RPBE predicts that the (10-10) hexagonal SnMn3 surface (remark: on the first side of (10−10), next to Mn and Sn) has a dissociative chemisorption energy of N2 with fragments on neighbouring sites at the RPBE level of -0.62 eV.

RPBE predicts that the (210) surface of ScPdP (space group Pnma) (remark: on (210), next to P, Pd and Sc) has a dissociative chemisorption energy of N2 with fragments on neighbouring sites at the RPBE level of 1.87 eV.

RPBE gives the (110) GaNbGe surface (space group Fdd2) (remark: on (110), next to Ga, Ge and Nb) a dissociative chemisorption energy of N2 with fragments on neighbouring sites at the RPBE level of -0.84 eV.

RPBE gives the (102) Al4IrCaSi2 surface (space group P4/mmm) (remark: on (102), next to Al, Ca and Si) a dissociative chemisorption energy of N2 with fragments on neighbouring sites at the RPBE level of -0.49 eV.

RPBE gives the (010) TcU2 surface (space group Cmmm) (remark: on (010), next to Tc and U) a dissociative chemisorption energy of N2 with fragments on neighbouring sites at the RPBE level of -2.36 eV and a transition-state energy E_TS for dissociative adsorption of N2 with the RPBE functional of -0.374 eV.